Task: estimate the DFT-PBEsol result for GaAl2PAs2 (No. 8).
Answer: a 13.14 Å, b-axis lattice constant 3.964 Å, lattice parameter c 5.600 Å, D_calc 3.833 g/cm³, avg. NN distance rNN 2.397 Å and ∠(a, c) of the conventional cell 115.2 degrees